First-principles data

PbSi7C8 in P3m1, no. 156, at 4 GPa / GFN1-xTB (tight binding) / cell volume per atom: 11.7 Å³ per atom
CoNiGeSi in Pmm2 / GGA-PBEsol / cell volume per atom: 11.8 Å³ per atom
Mn2As in P-62m / GGA-PBE / electronic DOS in a window of about ±0.2 eV centered on the Fermi energy: 0.893 states/eV per atom / spin polarization near E_F: -68.82 % / highest spin magnetic moment among all atomic sites: 3.002 μB; vs experimental value: Mn2As (P4/nmm): ordered moment 3.7 μB (for Mn, site I, neutron diffraction)
Al2WTi in P4/mmm, no. 123 / GGA-PBE / cell volume per atom: 15.8 Å³ per atom
Sr2OF2 in Cmmm, no. 65 / GGA-PBEsol (remark: doubtful) / reciprocal of the direction-averaged inverse hole effective mass: 3.095 m_0
ZnCa3O4 in Pm-3m, no. 221 / LDA / reciprocal of the direction-averaged inverse hole effective mass: 0.992 m_0 / modulus of rigidity (Hill average): 85.34 GPa / isotropic Young's modulus in the Voigt–Reuss–Hill (VRH) scheme: 211.4 GPa / energy difference ΔE with respect to the Imm2 phase: -67.14 meV per atom / Poisson's ratio (Voigt–Reuss–Hill average): 0.239
BiCo2AgO4 in P4/nmm, no. 129 / PBE+U / cell volume per atom: 15.8 Å³ per atom
CdZnS2 in P-4m2, on the lattice of CdZnSe2 / PET-OMAD-S (machine-learned potential) / modulus of rigidity (Hill average): 25.13 GPa / isotropic Young's modulus in the Voigt–Reuss–Hill (VRH) scheme: 60.63 GPa / elastic tensor component C11: 71.81 GPa / elastic tensor component C12: 7.36 GPa / elastic tensor component C13: 22.94 GPa / elastic tensor component C33: 59.82 GPa
HfMo2N3 in Immm / GGA-PBE / theoretical energy band gap: 0.00 eV
Sn2In6FeLa2 in P4/mmm, no. 123 / GGA-PBE / net spin moment: 0.00 μ_B/atom
ordered Hf0.5Ti0.5SnO4 in I-42m, no. 121 / GGA-PBEsol / formation energy from the elements: -2.47 eV atom⁻¹
WOs2Al in Fm-3m / PET-OMat-S (machine-learned potential) / min. optical phonon freq. at Γ (imag. as negative): 140.2 cm⁻¹
GaRbO2 in Fd-3m, no. 227, +2% biaxial strain in the (001) plane, other dimensions held / GGA-PBEsol (remark: doubtful) / reciprocal of the direction-averaged inverse hole effective mass: 2.055 m_0 / average of the two in-plane principal stresses (tension taken as positive): 3.283 GPa
ordered In0.2Ga0.4Al0.4As in Cm, no. 8, +1% uniaxial strain along [010] / GGA-PBE / cell volume per atom: 24.9 Å³ per atom
NiPdBaAs2 in I-4m2, no. 119, +1% biaxial strain in the (110) plane / rSCAN / theoretical energy band gap: 0.00 eV
niobium dioxide in I41/amd, no. 141, -0.5% biaxial strain in the (110) plane / r²SCAN / electronic DOS in a window of about ±0.2 eV centered on the Fermi energy: 0.236 states/eV per atom / energy relative to the unstrained structure: 0.625 meV per atom / average of the two in-plane principal stresses (tension taken as positive): -1.400 GPa